First-principles data

strontium calcium copper nitride (SrCa4Cu2N4) [P4/ncc] by r²SCAN => elastic stiffness constant C11 114 GPa, elastic stiffness constant C12 49.4 GPa, elastic stiffness constant C13 42.0 GPa, elastic stiffness constant C33 160 GPa, elastic stiffness constant C44 28.5 GPa, elastic stiffness constant C66 41.9 GPa